formula	system	theory	remark	result
a single Ni adatom at a close-packed step of W(110)	-	r²SCAN+rVV10	the slab's magnetism may be an artefact	shortest distance to an W atom at the bottom of the step 2.35 Å; atoms-in-molecules (Bader) charge at the step foot -0.42 e; size of the Hirshfeld local spin moment at the step foot 0.01 μ_B
2H-aluminium nitride	Zr(Al), charge 0, spin 1/2, about Cs symmetry, nucleus: Al with 4 N at 1.85 to 1.90 Å, 3.25 Å from the atom with the most spin, mean of 2 alike	r²SCAN on HSE06 geometries	the isotropic part lacks core polarization	²⁷Al Fermi contact coupling A_iso 6.43 MHz; ²⁷Al anisotropic hyperfine constant b (A∥ = a + 2b) 0.78 MHz